formula	space group	case	method	remark	result	observed
SnSi3O8	P2/m	-1.6% biaxial strain in the (001) plane	DFT-PBEsol	-	volume 8.7 Å3/atom	-
Ga3AlP2Bi2	Amm2	-	DFT-PBE	without LO-TO splitting	highest Γ-point phonon frequency 365 cm-1	-
NbRuIrCo	Pmmm	-	DFT-PBEsol	-	lowest zone-centre optic mode frequency (negative when imaginary) 146.2 cm-1	-
MnVPAs	P3m1	-	DFT-PBEsol	-	cell parameter a 3.190 Å; c-axis lattice parameter 6.091 Å; mass per unit volume 6.550 g cm⁻³; average nearest-neighbor distance ⟨dNN⟩ 2.344 Å	-
Sr2NbSnO6	P4/mmm	-	DFT-PBEsol	-	DOS within ~0.2 eV of EF 0.324 states/eV per atom	-
Sc4AlGaN6	P4/nmm	-0.75% biaxial strain in the (100) plane	DFT-PBEsol	-	volume 10.4 Å3/atom	-
Nb12Pt2AgAl	P2/m	-	MACE-MPA-0 (machine-learned potential)	-	K0 171 GPa	-
Ba2BiNbO6	P4/mmm	at 16 GPa	DFT-PBE	-	volume strain εV -10.36 %	-
Al7P6As	Cm	-	DFT-PBEsol	-	calculated energy gap 1.36 eV	-
Al2AsSb	Cm	Cm order with 61% unlike pairs	DFT-PBEsol	-	enthalpy of formation -0.25 eV per atom	-
manganese bismuth (MnBi)	P6_3/mmc	spins ferromagnetic	RPBE	-	calculated energy gap 0.00 eV	MnBi (low-temperature phase, NiAs type, P63/mmc): band gap 0 eV (metallic, no gap)
1T-HfSe2	P-3m1	-1% uniaxial strain along [11-20]	PBE+D3(BJ)	-	avg. transverse strain εT 0.172 %	-
MnCuAsBr	P3m1	at 4 GPa	SevenNet-l3i5 (machine-learned potential)	-	volume 18.2 Å3/atom	-
InGaS2	-	2D form	GLLB-SC	-	harmonic average of the effective mass of holes over crystal directions 3.755 m_0	-
NbWSe3Te	P3m1	+1.5% biaxial strain in the (0001) plane	PBE+D3(BJ)	-	volume 22.0 Å3/atom	-
AgCu2Br3	I-4m2	-	PET-OMat-S (machine-learned potential)	-	elastic stiffness c44 11.53 GPa	-